Simulation summary

crystal, space group, case, functional, remark, result
Rh3Cu, "Pmmm, #47", fixed Pt3Cu cell, GGA-PBE, -, mean nearest-neighbour distance 2.736 Å; average distance from the Rh site to its 12 nearest neighbors 2.757 Å
Tb6Co2Ga, Immm, -, GGA-PBE, -, atomic volume 24.5 Å³ per atom
calcite-type indium(III) borate, -, -, r²SCAN, -, formation energy from the elements -2.31 eV atom⁻¹
Zr4CP4, "I4/mmm, #139", fixed Zr4CAs4 cell, GGA-PBEsol, -, mean nearest-neighbour distance 2.507 Å; average P-site bond length (first coordination sphere) 2.694 Å
Al2SnWO8, "Cm, #8", under +3.38% shear between [100] and [010], HSE06@PBE, -, calculated E_gap 3.82 eV
Hf4C3N, "R-3m, #166", -, WC, doubtful: it includes the strain energy of another functional's geometry, formation energy from the elements -1.39 eV atom⁻¹
LaLuAl2O6, "I-42m, #121", -, MACE-MPA-0 (machine-learned potential), -, formation energy from the elements -3.43 eV atom⁻¹
BaAl2ZrO6, "P4/mmm, #123", -, SevenNet-0 (machine-learned potential), without LO-TO splitting, top zone-centre optical mode 883 cm⁻¹
Ta3NbN4, "C2/m, #12", -, r²SCAN, -, density of states within about 0.4 eV of the Fermi energy 0.147 states/eV per atom; energy relative to the Imm2 ordering -0.510 meV atom⁻¹
HfZr6TiN8, P2/m, -1.5% uniaxial strain along [010], SevenNet-l3i5 (machine-learned potential), -, strain energy per atom 2.515 meV atom⁻¹; stress along the uniaxial loading direction (positive for tension) -4.539 GPa
Hf7CN6, "R-3m, #166", -2% biaxial strain parallel to (0001), vdW-DF, -, calculated E_gap 0.00 eV
Eu4Pd8Cu4C, "P4/mmm, #123", -, PBE+U, -, formation energy from the elements -0.17 eV atom⁻¹
Zr4Co7Ge6, "Im-3m, #229", -, GGA-PBEsol, -, lattice constant a 7.781 Å; crystal density 8.554 g/cm³; mean nearest-neighbour distance 2.489 Å; shortest bond length from Co to its first coordination sphere 2.403 Å; maximum first-shell Co–neighbour separation r_max 2.479 Å
Al2GaN2As, P3m1, -, GGA-PBEsol, -, atomic volume 13.7 Å³ per atom
TiBi2S6, "Fdd2, #43", +1.5% biaxial strain parallel to (001), DFT-LDA, doubtful: it relaxed to a cell whose proportions differ from the given one's by over 8%, atomic volume 28.2 Å³ per atom
Mn21In2B6, "Fm-3m, #225", -, GGA-PBE, -, largest local magnetic moment (spin contribution) 2.200 Bohr magnetons